DFT results

| Crystal | Space group | System | Functional | Result |
|---|---|---|---|---|
| ordered Sn0.25Ge0.5Si0.25O2 | No. 65 | -1.5% uniaxial strain along [100] | LDA | energy relative to the unstrained cell 3.037 meV/atom; uniaxial stress, positive in tension -6.893 GPa |
| LiBaBi | No. 189 | +1% uniaxial strain along [0001] | PBE | energy relative to the unstrained cell 0.375 meV/atom; uniaxial stress, positive in tension 0.422 GPa |
| niobium dioxide (NbO2) | No. 88 | -1.5% biaxial strain in the (001) plane | PBEsol | energy relative to the unstrained cell 5.928 meV/atom; mean in-plane stress, positive in tension -5.261 GPa |
| W2MoS3Se3 | - | two-dimensional (2D) nanosheet, +2.4% uniaxial strain in its plane, at right angles to a shortest lattice vector, other dimensions held | GFN1-xTB (tight binding) | energy relative to the unstrained cell 5.298 meV/atom; uniaxial stress, positive in tension 2.228 N/m |
| wurtzite indium nitride | - | +3% uniaxial strain along [0001], other dimensions held | PBE | energy relative to the unstrained cell 8.833 meV/atom; uniaxial stress, positive in tension 6.042 GPa |
| TaWS4 | - | sheet, +0.75% uniaxial strain in its plane, at right angles to a shortest lattice vector | PET-OMAD-S (machine-learned potential) | energy relative to the unstrained cell 0.534 meV/atom; uniaxial stress, positive in tension 0.762 N/m |
| ordered W0.5Mo0.5O3 | No. 7 | +1.2% shear strain between [001] and [010] | PBE | energy relative to the unstrained cell 0.224 meV/atom; shear stress 0.434 GPa |
| AgInPCl | No. 156 | +3% biaxial strain in the (10-10) plane | revPBE | energy relative to the unstrained cell 10.40 meV/atom; mean in-plane stress, positive in tension 1.821 GPa |
| PtPdNi2Ge4 | Pm | -1% biaxial strain in the (001) plane | r²SCAN | energy relative to the unstrained cell 2.302 meV/atom; mean in-plane stress, positive in tension -2.365 GPa |
| Sc2SeTe2 | No. 187 | +2% biaxial strain in the (0001) plane, other dimensions held | PBE | energy relative to the unstrained cell 10.17 meV/atom; mean in-plane stress, positive in tension 2.484 GPa |
| 4H-germanium | - | +1.8% shear strain between [1-100] and [11-20] | PBE | energy relative to the unstrained cell 1.154 meV/atom; shear stress 0.817 GPa |
| Zr2TiN3 | No. 164 | -1.5% biaxial strain in the (0001) plane, other dimensions held | MACE-MPA-0 (machine-learned potential) | energy relative to the unstrained cell 9.658 meV/atom; mean in-plane stress, positive in tension -9.408 GPa |